First-principles data

compound  space group  case  method  result
LiZrRhSn  F-43m  -  WC  m_e* 2.70 m0
CaMgSn₂O₆  Imm2  -  LDA  m_e* 0.31 m0
Mg4ZnCdO6  C2/m  -  RPA@r²SCAN  mixing enthalpy with respect to P-3m1 Mg₂CdO₃ and P-3m1 Mg₂ZnO₃ 20.07 meV/atom
Cd₅STe₄  R3m  under uniaxial strain of +1.6% in the [1-100] direction, other dimensions fixed  HSE06  calculated E_g 1.10 eV
cubic Ni₄N  -  -  optB88-vdW+SOC  net magnetization 0.25 μB/atom
Bi₂P₂Te₄IBr₃  Cm  -  HSE06+D3(BJ)  m_e* 0.33 m0
YbNi₄Cd  F-43m  (111) biaxial strain, ε = -1%  PBEsol  volume 13.5 Å³/atom
YRu₂Si₂  Fmmm  -  r²SCAN+rVV10  volume 16.4 Å³/atom